DFT results

formula & system & theory & remark & initial-state Ga 1s core-level binding energy shift relative to the Ga average in the defect-free film [eV] & initial-state ΔBE(Ga 1s) vs. the same atom without the defect [eV] \\
\hline
amorphous InGaZnO4 of low density (4.75 g/cm³) & Ga atom (neighbours O at 1.80, 1.86 and 1.97 Å; H at 1.56 Å; nearest metal Zn at 2.78 Å; 1.56 Å from the defect) at interstitial H (charge -1; as H on metal; nearest metals Ga at 1.6 Å, Zn at 2.4 Å, Ga at 3.3 Å, Zn at 3.4 Å and Zn at 3.5 Å) & r2SCAN meta-GGA & not checked against measurements; a learned potential made the glass; usually not the lowest form at this charge; without the cell's charged background, about 0.2 eV higher per unit of positive charge; with the core hole its sign may differ & -0.30 & -0.44 \\